DFT results

| crystal | symmetry | case | functional | result |
|---|---|---|---|---|
| AlY₃ | Cmcm | - | DFT (r2SCAN) | formation enthalpy -0.18 eV atom⁻¹ |
| NiP (nickel monophosphide) | P6₃/mmc | (20-21) slab, treated as non-magnetic | DFT (r2SCAN) | surface energy σ 1.04 J/m² |